First-principles data

## monoclinic HfO2 (space group P2_1/c, #14), substitutional Bi impurity at the Hf site (Bi(Hf)), site fraction 1/8
r²SCAN+rVV10 results
total magnetization of the cell: 1 μB
largest atomic spin magnetic moment: 0.129 μB